DFT results

With r2SCAN meta-GGA, we obtain for an ordinary Si-Si bond with an additional hydrogen atom close to the interface between SiO$_2$ and Si$_{0.5}$Ge$_{0.5}$(001) coherently strained to Si (distance from interface 1 into the Si$_{0.5}$Ge$_{0.5}$: 1.6 Å) (remark: one site in one model; its depth differs with its charge; not checked against measurements) a hydrogen binding energy (> 0 if bound) relative to the interstitial 8.4 Å within Si$_{0.5}$Ge$_{0.5}$, E$_F$ at mid-gap of Si$_{0.5}$Ge$_{0.5}$ of 0.24 eV and an energy to release H into an interstitial site 8.4 Å into Si$_{0.5}$Ge$_{0.5}$, Fermi level at the Si$_{0.5}$Ge$_{0.5}$ conduction-band minimum of 0.24 eV.